Computed values

the trigonal Pb2MgS2Se (10-10) surface [#164] (film 14.0 angstroms in thickness) was studied in HISS, where its calculated minimum direct band gap equals 1.796 eV.
Within HLE16, AgCuAl2S4 [I-42m] is found to have a calculated minimum direct band gap of 2.672 eV.
the orthorhombic TaRb3Se2Po2 (110) surface [#42] (film 12.7 angstroms in thickness) was studied in HSE12, where its calculated minimum direct band gap equals 2.513 eV.
Within DFT-HSE06, tetragonal ScRbO2 [#122] is found to have a calculated minimum direct band gap of 4.991 eV.
the rhombohedral CsClF6 (11-20) surface [#166] (film 14.3 angstroms in thickness) was studied in DFT-r2SCAN, where its calculated minimum direct band gap equals 3.157 eV.
the orthorhombic BiLi9Sb2 (001) surface [#71] (film 20.8 angstroms in thickness) was studied in DFT-r2SCAN, where its calculated minimum direct band gap equals 1.089 eV.
Rb2PdSe2 [Immm] was studied in DFT-HSE06, where its calculated minimum direct band gap equals 2.456 eV.
the 2H-barium nickelate (11-20) surface (film 8.4 angstroms in thickness) was studied in DFT-r2SCAN, where its calculated minimum direct band gap equals 1.061 eV.
The (0001) facet of hexagonal Mg3BN3 (magnesium boron nitride) [#176] (film 6.7 angstroms in thickness) was studied in DFT-r2SCAN, where its calculated minimum direct band gap equals 2.509 eV.
the orthorhombic Al3PAs2 (110) surface [#36] (film 11.9 angstroms in thickness) was studied in TPSS, where its calculated minimum direct band gap equals 1.814 eV.
Within DFT-HSE06, the orthorhombic AuSrP (100) surface [#36] (film 12.0 angstroms in thickness) is found to have a calculated minimum direct band gap of 1.064 eV.
Within DFT (LDA), a 2D slab of trigonal ZnB2C8N8 (zinc tetracyanoborate) [#164] (layer number N = 1) is found to have a calculated minimum direct band gap of 5.144 eV.
Within PBEsol+D3(BJ), the (010) surface of Sr2ZnPBi [P21/m] (4.5 Å film) is found to have a calculated minimum direct band gap of 1.170 eV.
The (100) surface of Rb2CdF2Cl2 [I4/mmm] (9.1 Å film) was studied in DFT (LDA), where its calculated minimum direct band gap equals 3.581 eV.
The (100) surface of RbNa2TaSe4 [I-42m] (7.5 Å film) was studied in DFT-HSE06, where its calculated minimum direct band gap equals 3.075 eV.
Within DFT-r2SCAN, the monoclinic Sc3NO3 (010) surface [#11] (film 4.7 angstroms in thickness) is found to have a calculated minimum direct band gap of 2.493 eV.